{"compound": "Mg4ZnO5", "space_group": "C2/m", "system": "Li substituting for Mg (site 2 of 2), 8.33% Li", "method": "DFT (PBEsol)", "remark": "doubtful: the moment doesn't fit the electron count, so bands are partly filled on this k-mesh", "net spin magnetisation per cell [μ_B]": 0.670, "largest local magnetic moment (spin contribution) [μ_B]": 0.062}